DFT results

According to rev-vdW-DF2//r2SCAN+rVV10, the reaction Ge2H6(g) + H* → GeH3* + GeH4(g) (exchange with a surface group; the molecule's Ge atom gives one of its own H atoms to the leaving group, and takes the surface's) at a surface Si atom on H-covered Si(001)-2×1, strained by −1.5% in its plane (2.29 nm² cell) (remark: not checked against measurements) has an energy of adsorption before reaction, with negative values for bound states of -0.32 eV, a reaction energy from separated reactants to separated products of -0.16 eV, an E(adsorbed products) − E(separated reactants), before desorption of -0.31 eV and an energy cost of desorbing the gaseous product from the surface of 0.15 eV. At the ωB97M-V//r2SCAN+rVV10 level, the etch step (*O)SiF3 + H2O(g) → *OH + SiF3(OH)(g) (H2O breaking the last Si-O back bond; once the site has reacted with 1 HF) on amorphous SiO2 with a surface OH concentration of 4.1 × 10¹⁴ cm⁻² (initial bond lengths at one Si site: Si–F 1.56, 1.57, 1.57 Å, Si–O 1.59 Å, cell area 1.45 nm²) (remark: not checked against measurements; one patch of a glass that a learned potential made; one site of one small amorphous model; the surface is metastable, as it has a lower form) shows an energy of adsorption before the reaction step (negative if bound) of -0.75 eV, a reaction energy from the separated reactants to the separated products of 0.34 eV, a reaction energy ΔE = E(separated products) − E(separated reactants), best site found of 0.22 eV, an energy of the adsorbed products relative to the separated reactants, before desorption of -0.57 eV and a desorption energy of the gaseous reaction product of 0.91 eV.